According to HSE06, a substitutional Ru impurity at the Ga site (Ru_{Ga}) in GaN (charge 0, spin 1/2, about Cs symmetry, nucleus: Ga with 4 N at 1.94 to 1.95 Å, 3.17 Å from the atom with the most spin, mean of 2 alike) (remark: the isotropic part lacks core polarization) has a gallium-69 hyperfine parameter along the principal axis of weakest coupling of -11.0 MHz, a gallium-69 hyperfine parameter along the principal axis of second-strongest coupling of -13.7 MHz and a ⁶⁹Ga A-tensor eigenvalue of largest magnitude of -15.8 MHz.

According to HSE06, Ge on Ga's site next to interstitial O in beta-Ga2O3 [C2/m] (charge 0, spin 1/2, on the Ga site with 4 O at a mean 1.84 Å, about C1 symmetry, nucleus: Ga with 5 O at 1.86 to 1.99 Å, 1.99 Å from the atom with the most spin) (remark: this charge is never the stable one; the isotropic part lacks core polarization) has a gallium-69 hyperfine parameter along the principal axis of weakest coupling of -48.1 MHz, a gallium-69 hyperfine parameter along the principal axis of second-strongest coupling of -54.1 MHz and a ⁶⁹Ga A-tensor eigenvalue of largest magnitude of -54.6 MHz.